Simulation summary

| Crystal | Symmetry | Case | Method | Remark | Result | measured |
|---|---|---|---|---|---|---|
| cubic barium titanate | - | (001) plane strained biaxially by +1.6%, remaining dimensions unchanged | DFT-LDA | - | energy relative to the unstrained cell 8.195 meV/atom; mean in-plane stress, positive in tension 6.796 GPa | - |
| RuNbO<sub>4</sub> | P2<sub>1</sub>/c | - | DFT (PBE) | doubtful: it includes the strain energy of another functional's geometry | formation energy -1.76 eV per atom | - |
| NbC (niobium carbide) | P6<sub>3</sub>/mmc | - | DFT (PBEsol) | - | density 7.937 g/cm³; mean distance to the nearest neighbour 2.223 Å; lattice constant a 3.094 Å; lattice constant c 5.297 Å; mean distance from the C site to its 6 nearest neighbours 2.223 Å | NbC (fcc, Fm-3m): density = 7.8 g/cm³ (pyrolytic deposit) |
| HfMo<sub>2</sub>N<sub>3</sub> | P-3m1 | - | PBE+rVV10L | - | volume 10.6 Å³ per atom | - |
| CdPTe<sub>3</sub> | C2/m | (001) plane strained biaxially by -4.5%, remaining dimensions unchanged | PBE+D3(BJ) | - | mean in-plane stress, positive in tension -4.347 GPa | - |
| CoCr<sub>2</sub>O<sub>4</sub> (cobalt chromite) | F-43m | - | DFT (PBEsol) | - | largest spin moment on one atom 2.680 μB | - |
| VNbO4 | I-4m2 | +1% biaxial strain in the (001) plane | MACE-MPA-0 (machine-learned potential) | - | energy relative to the unstrained cell 2.184 meV/atom; mean in-plane stress, positive in tension 2.730 GPa | - |
| Ba2SnPbO6 | I4/m | - | r2SCAN meta-GGA | - | calculated band gap 0.71 eV | - |
| Cu<sub>6</sub>TeSe<sub>5</sub> | P3m1 | ε<sub>biax</sub> = -1% in the (0001) plane | DFT (PBE) | - | lattice constant a 4.000 Å; lattice constant c 18.02 Å; density 6.011 g/cm³; mean distance to the nearest neighbour 2.413 Å; shortest distance from Cu to its first shell of neighbours 2.378 Å; longest distance from Cu to its first shell of neighbours 2.537 Å | - |
| In<sub>2</sub>Ga<sub>2</sub>AlP<sub>5</sub> | C222 | - | GFN1-xTB (tight binding) | - | bulk modulus 72 GPa | - |
| SnGeO<sub>2</sub> | Pmn2<sub>1</sub> | - | rev-vdW-DF2 | - | density 5.111 g/cm³; mean distance to the nearest neighbour 2.020 Å; lattice constant a 3.237 Å; lattice constant b 9.859 Å; lattice constant c 4.548 Å; mean distance from the O site to its 3 nearest neighbours 2.057 Å | - |
| MgZnO<sub>2</sub> | Pmmn | +3.6% [001] uniaxial strain | r2SCAN meta-GGA | - | volume 9.7 Å³ per atom | - |
| ZnPbSe<sub>2</sub> | P4mm | using the ZnPbS<sub>2</sub> cell parameters | r2SCAN meta-GGA | - | density of states within about 0.2 eV of the Fermi level 0.188 states/eV per atom; mean Fermi velocity 5.627 10⁵ m/s | - |
| TiSnSi<sub>2</sub>O<sub>8</sub> | Pmmm | - | DFT (PBE) | - | density 4.924 g/cm³; mean distance to the nearest neighbour 1.848 Å; lattice constant a 5.805 Å; lattice constant b 6.306 Å; lattice constant c 6.462 Å | - |
| Mo<sub>2</sub>SeTe<sub>3</sub> | P3m1 | at 2 GPa | DFT-LDA | - | calculated band gap 0.41 eV | - |
| SnSiC<sub>2</sub> | P-4m2 | ε<sub>biax</sub> = -1.5% in the (110) plane | MACE-MPA-0 (machine-learned potential) | - | energy relative to the unstrained cell 4.567 meV/atom; mean in-plane stress, positive in tension -3.708 GPa | - |